{"formula": "amorphous AlOF model", "case": "ligand transfer F* + NbCl5 → Cl* + NbFCl4, which hands Cl to a top Al atom (originally bonded to 4 F and 2 O), surface area of 1.39 nm² per cell", "xc": "RPBE//r²SCAN+rVV10", "remark": "not checked against measurements; one site of one small amorphous model; the starting site has a lower form", "adsorption energy before reaction (negative if bound) [eV]": -0.36, "reaction energy (from the separated reactants to the separated products) [eV]": 0.17, "reaction energy (from the separated reactants to the adsorbed products, before desorption) [eV]": 1.13, "desorption energy of the gaseous product [eV]": -0.96}
{"formula": "a-InZnO (In:Zn = 2:1)", "case": "O atom (bonded to 2 In and 2 Zn; 3.11 Å from the defect) at an O vacancy holding two H (charge +2; as one H on metal and a hydroxyl; the missing O was bonded to 1 In and 2 Zn; nearest metals Zn at 1.7 Å, In at 2.1 Å, Zn at 2.5 Å, In at 3.4 Å and In at 3.5 Å)", "xc": "DFT-r2SCAN", "remark": "such values missed their lab check; a learned potential made the glass; the sign means little, as η is near 1", "quadrupole coupling C_Q of ¹⁷O [MHz]": -1.99, "field-gradient asymmetry η": 0.90}
{"formula": "Ti2AlN", "sg": "P63/mmc", "case": "interstitial O, most stable site, O next to 3 Al and 2 Ti, O taken from O2 gas", "xc": "r²SCAN+rVV10 on rescaled r²SCAN geometries", "remark": "not checked against measurements", "solution energy (without zero-point energy) [eV]": -3.90, "solution energy (with zero-point energy from r2SCAN) [eV]": -3.87}
{"formula": "a-InZnO (In:Zn = 1:2)", "case": "H atom (neighbours Zn at 1.57 Å (which has 3 O), In at 1.91 Å (6 O), Zn at 2.12 Å (4 O); nearest O at 2.28 and 2.47 Å) at interstitial H (charge -1; as H on metal; nearest metals Zn at 1.6 Å, In at 1.9 Å, Zn at 2.1 Å, Zn at 2.6 Å and Zn at 3.2 Å)", "xc": "HSE06 on r²SCAN geometries", "remark": "such values missed their lab check, which had only other elements; a learned potential made the glass; usually not the lowest form at this charge", "quadrupole coupling C_Q of ²H [MHz]": 0.086, "field-gradient asymmetry η": 0.19}
{"formula": "reaction Cu(dmap)2* → Cu(dmap)* + dmap* on Al-terminated θ-CuAl2(001) precovered with 16.4 H per nm²", "case": "1.83 nm² cell, dmap: 1-dimethylamino-2-propoxide", "xc": "RPBE//rev-vdW-DF2", "remark": "the surface itself rearranges; the layer rearranges into a higher form than its reference, and a lower one may exist; may include a further rebuilding of the surface; the top lies below the separated reactants or products", "energy of the transition state relative to the gas-phase reactant [eV]": -0.85}
{"formula": "initially bare Ru(10-10), after adsorbing 4.4 Cl per nm²", "case": "reaction Cl(g) → Cl(surface), 0.92 nm² cell", "xc": "rev-vdW-DF2//r²SCAN+rVV10", "remark": "r2SCAN+rVV10 missed its lab check; its electronic state is in doubt; r2SCAN+rVV10's magnetism here may be an artefact", "mean reaction energy (from zero up to this coverage) [eV]": -4.06}
{"formula": "α-quartz silica", "sg": "P3₂21", "case": "Ga-Li pair (Ga_Si–Liᵢ), charge +1, spin 1/2, about C1 symmetry, nucleus: O with 1 Si at 1.70 Å and 1 Ga at 1.93 Å, with the most spin", "xc": "r²SCAN on HSE06 geometries", "remark": "HSE06, which gave the structure, may spread the hole too far; in a test radical the isotropic part was over 25% off the all-electron value", "isotropic ¹⁷O hyperfine coupling a [MHz]": -83.5, "axial ¹⁷O hyperfine coupling b (A∥ = a + 2b) [MHz]": -106}
{"formula": "AlN (aluminum nitride)", "case": "Hf-O pair (HfAl–ON), charge -1, Cs symmetry, atom: the defect's O, with 3 Al and 1 Hf as neighbours", "xc": "DFT-r2SCAN", "on-site force constant (stiffest axis, with all other atoms held) [eV/Å²]": 29.0, "on-site force constant (middle axis, with all other atoms held) [eV/Å²]": 19.8, "on-site force constant (softest axis, with all other atoms held) [eV/Å²]": 12.9}